Computed values

According to r2SCAN, Fr2ZnSe2 [Ibam] has an a-axis length of 7.605 angstrom, a cell parameter along the b axis of 14.74 angstrom and a lattice parameter c of 6.732 angstrom.

According to optPBE-vdW, a (001) surface slab of CdHfF₆ (approximately 8 Å thick, with Cl on the outermost F sites) has an ionization potential of 8.48 eV.

At the PBEsol level, a Cd atom occupying an In lattice site in hexagonal Sc₃Ru₂In₃ [P6̄2m, no. 189] (1 out of 9) shows an average DOS within approximately ±0.4 eV of the Fermi level of 0.694 states/eV per atom.

At the r2SCAN level, a neutral vacancy on the Sn sublattice in tetragonal CrSnO₄ [I4̄m2, no. 119] (30-atom supercell) shows an average DOS within approximately ±0.4 eV of the Fermi level of 0.122 states/eV per atom, a spin polarization near the Fermi level of 67.36 %, a net spin magnetic moment per cell of 6 μB and a largest local spin magnetic moment μ_spin of 2.416 μB.

At the r2SCAN+D3(BJ) level, a Cd atom occupying a Bi lattice site (site 1 of 2) in trigonal Bi₂InSb₃Te₉ [P3m1, no. 156] (1 out of 6) shows a substitution energy E_sub of 0.14 eV.

According to HSE06, trigonal Ce₂N₂Se(101̄1) [P3̄m1, no. 164] (15.1 Å thin film) has a surface energy σ of 1.25 J m⁻².

At the PET-OMat-S (machine-learned potential) level, a neutral vacancy on the Zr sublattice in hexagonal Zr₃PdNiCuAl₃ [P6̄, no. 174] (27-atom cell, chemical potentials of the pure elements) shows an E_f of 2.86 eV.

At the HSE06 level, a Ge atom occupying an In lattice site (site 3 of 4) in monoclinic In₄Al₄P₇As [Pm, no. 6] (1 out of 8) shows a calculated widest DOS gap near the Fermi level E_F of 0.977 eV and a calculated gap between the highest occupied and lowest unoccupied levels of 0.000 eV.

According to MACE-MPA-0 (machine-learned potential), hexagonal Nb₂Mn₃Ge [P6₃/mmc, no. 194] has a Hill shear modulus of 60.97 GPa, a Young's modulus (Voigt–Reuss–Hill average) of 162.6 GPa, a second-order elastic constant C11 of 281.7 GPa, a second-order elastic constant C12 of 150.1 GPa, a second-order elastic constant C13 of 103.9 GPa and a second-order elastic constant C33 of 216.1 GPa.

According to PBEsol+D3(BJ), rhombohedral BiSbSeTe₂ [R3m, no. 160] has a calculated E_gap of 0.27 eV.

According to PBEsol, an O atom occupying a N lattice site (next to 1 Hf, 3 Nb and 2 Zr) in triclinic HfZrNb₂N₄ [P1̄, no. 2] (1 out of 16) has a substitution energy E_sub of -1.21 eV.

At the HSE06 level, a Ca atom occupying a Sc lattice site in rhombohedral Sc₃IrO₆ [R3̄, no. 148] (1 out of 12) shows a calculated widest DOS gap near the Fermi level E_F of 2.643 eV, a calculated gap between the highest occupied and lowest unoccupied levels of 0.801 eV, a net spin magnetic moment per cell of 1 μB and a largest local spin magnetic moment μ_spin of 0.691 μB.

At the HSE06 level, monoclinic V₂GeO₆ [C2/m, no. 12] (remark: doubtful: it includes the strain energy of another functional's geometry) shows a formation energy from the elements of -2.22 eV per atom.

At the TM level, a neutral vacancy on the La sublattice (next to 4 Pd and 8 Si) in orthorhombic La₂PdSi₃ [Fmmm, no. 69] (24-atom supercell) shows an average DOS within approximately ±0.4 eV of the Fermi level of 0.397 states/eV per atom.

At the r2SCAN+rVV10 level, a (112̄0) surface slab of BeZnS₂ (approximately 7 Å thick, {110} in cubic notation) shows an electron affinity (EA) of 3.02 eV.

At the r2SCAN level, trigonal W₂TiSiC₄ [P3m1, no. 156] shows an a-axis length of 3.203 angstrom and a lattice parameter c of 11.01 angstrom.